Calculated properties

AgInSnSe<sub>2</sub>S<sub>2</sub> [Imma] was studied in r2SCAN+rVV10, where its incompressibility equals 68 GPa.